{"compound": "substitutional hafnium on an ruthenium site in a-Ru50Ti50", "system": "mean value over the sites sampled", "method": "PBEsol on r2SCAN geometries", "remark": "not checked against measurements; a learned potential made the glass; only 2 sites gave a value; sites were chosen for an easy hop of the host's atom", "binding energy to a neighbouring Ru vacancy (positive if they attract) [eV]": -0.17}